Calculated properties

Ir(111), with a quarter layer of O in fcc hollows (2×2), surface Ir atom (bonded to 9 Ir, and to Cl of the adsorbate; 1.2 Å below the adsorbate-free surface's top heavy atom; one of 2 alike) beside intact adsorbed MoO2Cl2, coverage 0.98 per nm² by RPBE ΔSCF on r2SCAN+rVV10 geometries (remark: its lab check passed, but had no case like this; a bond of the surface opens) => core-level Ir 4f7/2 binding energy (from the Fermi level, calibrated to one measured line) 60.46 eV, core-level Ir 4f7/2 binding-energy shift (relative to the substrate's own line) -0.35 eV